Task: estimate the r2SCAN+rVV10 result for K2Hg2HfI6 in C2/m, monoclinic.
Answer: calculated band gap 1.83 eV

Task: estimate the DFT-HSE06 result for RbHgF in P4/nmm.
Answer: calculated band gap 1.52 eV

Task: estimate the DFT-HSE06 result for Sc6PuO12 in R-3, rhombohedral.
Answer: calculated band gap 2.80 eV

Q: What does DFT-HSE06 give for UOSeBr in R3m, rhombohedral?
A: The calculated band gap is 1.27 eV.